DFT results

Q: What does r²SCAN give for Ti3Zn4Al2 [No. 12]?
A: The mean Bader charge (Ti) is 1.10 e, the mean Bader charge (Zn) is -1.08 e and the mean Bader charge (Al) is 0.50 e.

Q: What does r²SCAN give for Sc4Au2O [I4/mmm]?
A: The wavelength (dip in reflectance) is 630 nm and the reflectance (dip in reflectance) is 42 %.

Q: What does r²SCAN give for YRu2P2 [No. 139]?
A: The mean Bader basin volume (Y) is 14.3 Å³, the mean Bader basin volume (Ru) is 16.2 Å³ and the mean Bader basin volume (P) is 15.5 Å³.

Q: What does r2SCAN+rVV10 give for Cs2KAlCl6 [No. 225]?
A: The mean Bader basin volume (Cs) is 38.4 Å³, the mean Bader basin volume (K) is 18.9 Å³, the mean Bader basin volume (Al) is 4.2 Å³ and the mean Bader basin volume (Cl) is 32.1 Å³.

Task: estimate the r²SCAN result for Pd4Cu3 [R-3m].
Answer: absorption of a small sphere in water (400 to 700 nm) 20 μm²/μm³ and absorption of a small sphere in water (700 to 1350 nm) 4.2 μm²/μm³

Q: What does r²SCAN give for MnAgAuGa [P-4m2]?
A: The energy of formation is -0.13 eV per atom.

Task: estimate the r²SCAN result for Na2Eu2Ti3O10 [No. 139].
Answer: states at the Fermi level per eV per atom of its element (Eu 5d) 0.025, states at the Fermi level per eV per atom of its element (Eu 4f) 2.18, states at the Fermi level per eV per atom of its element (Ti 3d) 0.009 and states at the Fermi level per eV per atom of its element (O 2p) 0.16

Task: estimate the r²SCAN result for CaRh2SiP [No. 107].
Answer: permittivity at 633 nm (ε1) -0.91 and permittivity at 633 nm (ε2) 18

Task: estimate the HSE06 result for Cs2Hg3Ge2S8 [No. 2].
Answer: calculated band gap 2.98 eV

Task: estimate the r²SCAN result for TaNi2P [No. 62].
Answer: plasma frequency 1.58 eV, rms Fermi velocity 2.55 ×10⁵ m/s, resistivity times mean free path 55.7 ×10⁻¹⁶ Ω m², lowest plasma frequency 1.48 eV, highest plasma frequency 1.67 eV and resistivity times mean free path along best axis 47.9 ×10⁻¹⁶ Ω m²

Q: What does r²SCAN give for apatite-type Ba2La3Si3O12F?
A: The hole mass (in the ab plane) is 8.0 m_e and the hole mass (along c) is 3.0 m_e.

Q: What does r²SCAN give for Sc2MgPd4Al [No. 166]?
A: The volume is 16.4 Å³ per atom.

Q: What does r²SCAN give for TiMnCo2Ir2Ga2 [No. 115]?
A: The shear modulus is 87.4 GPa, the Young's modulus is 230 GPa, the Poisson ratio is 0.31, the density is 11.7 g/cm³, the hydrostatic bulk modulus is 206 GPa and the universal anisotropy index is 1.3.

Q: What does r2SCAN+U give for CaLaMnRuO6 [No. 7]?
A: The volume is 12.2 Å³ per atom.

Task: estimate the r2SCAN+SOC result for TaMn2Pt9 [No. 123].
Answer: magnetic anisotropy constant -1.90 MJ/m³, magnetic anisotropy energy -1.1 meV per magnetic atom and spin magnetisation 0.63 T

Task: estimate the r2SCAN+rVV10 shifted to the HSE06 gap result for TlGeAsO4 [P21/m].
Answer: refractive index at 589 nm (at 45° from a) 1.95, refractive index at 589 nm (along b) 1.96 and refractive index at 589 nm (at 30° from c) 1.97